DFT results

## trigonal Mo1 N3 Nb1 Zr1 (space group #156)
hybrid DFT (HSE06) results
lowest optical phonon at the zone centre (negative if imaginary): 114.2 cm⁻¹

## tetragonal Li1 Pt1 Ti4 (space group #123)
PBEsol+DMFT results
largest lasting moment of a d shell in the paramagnet: 0.103 μB
largest instantaneous moment of a d shell: 1.714 μB
mass enhancement of the quasiparticles: 1.159

## monoclinic Nb1 Zn1 (space group #11), same cell size and shape as MoZn
DFT-PBEsol results
remark: doubtful
mean Fermi velocity: 3.754 10⁵ m/s

## orthorhombic Au1 Br3 Cs1 Rb3 (space group #38)
DFT (r2SCAN) results
highest zone-centre vibration of the computed cell: 91.48 cm⁻¹
energy of mixing from Cs4AuBr3 and Rb4AuBr3 in the Cmmm structure: 3.666 meV/atom